DFT results

When hexagonal NdGa2(10-11) covered by hexagonal Cr2AlC(10-10), fit 3 is calculated with r2SCAN+rVV10, the work of separation W_sep is 1.80 J m⁻², the shortest distance across the interface is 2.27 angstrom and the work function difference (Cr2AlC minus NdGa2) is 0.504 eV.
We ran r2SCAN+rVV10 on hexagonal Ba4Ta2O9(0001) covered by hexagonal YB2(10-10) (remark: this method failed a lab check: work of separation) and found that its work of separation W_sep is 0.906 J m⁻².
We ran r2SCAN+rVV10 on tetragonal SmSF(001) covered by rhombohedral perovskite LaCuO3(01-12) (remark: this method failed a lab check: work of separation) and found that its work of separation W_sep is 1.86 J m⁻².
We ran r2SCAN+rVV10 on orthorhombic BeSiN2(010) covered by cubic Mo3Ge(110) (remark: this method failed a lab check: work of separation) and found that its work of separation W_sep is 2.99 J m⁻².
When tetragonal CdSnP2(100) covered by delafossite PtCoO2(01-12) is calculated with r2SCAN+rVV10 (remark: this method failed a lab check: work of separation), the work of separation W_sep is 1.42 J m⁻².
We ran r2SCAN+rVV10 on anosovite-type Ta3N5(001) covered by trigonal La2O3(0001) and found that its work of separation W_sep is 2.15 J m⁻², its shortest distance across the interface is 1.90 angstrom and its interface dipole (ID) is -0.0837 eV.
We ran r2SCAN+rVV10 on I4/mmm MoSi2(101) on I4/mmm Pr2O2Te(101) (remark: this method failed a lab check: work of separation) and found that its work of separation W_sep is 0.675 J m⁻².
We ran r2SCAN+rVV10 on tetragonal K2MgH4(001) covered by hexagonal Sr(10-11) (remark: this method failed a lab check: work of separation) and found that its work of separation W_sep is 0.278 J m⁻².
We ran r2SCAN+rVV10 on tetragonal SnO2(100) covered by t-ZrO2(001) and found that its work of separation W_sep is 1.95 J m⁻², its shortest distance across the interface is 2.00 angstrom and its interface dipole (ID) is -0.648 eV.
When P-3m1 HfS2(0001) on P21/c Ba2Bi2O5(100) is calculated with r2SCAN+rVV10, the work of separation W_sep is 0.551 J m⁻², the shortest distance across the interface is 1.99 angstrom and the interface dipole (ID) is 2.17 eV.
When fcc Cu(110) covered by fcc Ni(100), fit 4 is calculated with r2SCAN+rVV10, the work of separation W_sep is 4.06 J m⁻², the shortest distance across the interface is 2.38 angstrom and the work function difference (Ni minus Cu) is 0.509 eV.
When P-4m2 CdZnTe2(112) [zincblende (110)] on C2/m AlNbO4(001), fit 2 is calculated with r2SCAN+rVV10, the work of separation W_sep is 0.203 J m⁻², the shortest distance across the interface is 2.04 angstrom and the interface dipole (ID) is 0.494 eV.
We ran r2SCAN+rVV10 on tetragonal ZnCN2(110) covered by hexagonal MoSe2(0001) and found that its work of separation W_sep is 0.302 J m⁻², its shortest distance across the interface is 3.12 angstrom and its interface dipole (ID) is -0.0532 eV.
When Fm-3m DyH2(111) on Fm-3m Au(111) is calculated with r2SCAN+rVV10, the work of separation W_sep is 2.41 J m⁻², the shortest distance across the interface is 2.81 angstrom and the work function difference (DyH2 minus Au) is -2.31 eV.
When chalcopyrite AgAlTe2(101) covered by oP10-CrB4(001) is calculated with r2SCAN+rVV10 (remark: this method failed a lab check: work of separation), the work of separation W_sep is 1.32 J m⁻².
When cubic TiC(100) covered by orthorhombic Pd3S(110) is calculated with r2SCAN+rVV10, the work of separation W_sep is 2.37 J m⁻², the shortest distance across the interface is 1.99 angstrom and the work function difference (Pd3S minus TiC) is 0.325 eV.